compound	space group	case	method	remark	result	experimental value
HfZrO4	R-3m	-	DFT-r2SCAN	-	volume 10.9 Å³/atom	-
Ag	Fm-3m	-	WC+SOC	-	DOS within ~0.2 eV of E_F 0.282 states/eV per atom; mean Fermi velocity ⟨v_F⟩ 13.84 10⁵ m/s	-
CoPtPdNi	Pmmm	-	EAM (force field)	-	K_0 209 GPa	-
AgGaSSe	-	ultrathin sheet, keeping the InGaSSe lattice	MS2	-	DOS within ~0.2 eV of E_F 0.716 states/eV per atom	-
W2IrPt	Pmm2	-	DFT-r2SCAN	-	formation energy -0.28 eV/atom	-
NiClI	-	ultrathin sheet, biaxial in-plane strain ε = +0.5%	HSE03	doubtful	ionization energy 6.52 eV	-
VW3S8	Pmm2	at 8 GPa	PBE+D3(BJ)	-	volume 15.5 Å³/atom	-
TaV4WC6	P-6	+0.8% equibiaxial strain in (0001)	DFT-r2SCAN	-	volume 10.0 Å³/atom	-
CrN	P-6m2	keeping the WN lattice	DFT-PBE	-	lowest q = 0 optical phonon frequency ν_opt (minus sign if imaginary) -256.4 1/cm	-
Mg2GeSnN4	Pc	+2% equibiaxial strain in (001)	PBE+D3(BJ)	-	directionally averaged hole effective mass (harmonic mean) 0.513 m_0; E(ε) − E(0) 7.745 meV/atom; mean in-plane normal stress in the tension-positive convention 4.837 GPa	-
BaAg2S2	P-3m1	-	PBE+D3(BJ)	-	formation energy -0.95 eV/atom	-
ReRu	Pm-3m	-	DFT-r2SCAN	doubtful: it includes the strain energy of another functional's geometry	energy relative to the P3m1 phase 608.4 meV/atom	-
α-cristobalite SiO2	-	at 4 GPa	DFT-PBEsol	-	volumetric change -18.79 %	-
HgZnSSe	P3m1	-1% equibiaxial strain in (11-20)	Stillinger-Weber (force field)	-	E(ε) − E(0) 1.578 meV/atom; mean in-plane normal stress in the tension-positive convention -1.075 GPa	-
CdI2-type MgBr2	-	-	PBEsol+D3	-	calculated band gap E_g 4.43 eV	band gap 8.2 eV
In3PAs2	P63mc	-	PET-OMat-S+D3(BJ) (machine-learned potential)	-	volume 27.6 Å³/atom	-